DFT results

Ti5B6 (space group Cmmm)
functional: anisotropic Eliashberg theory in r²SCAN
anisotropic Eliashberg Tc with the r2SCAN functional (incl. SOC correction, if any): 0.0 K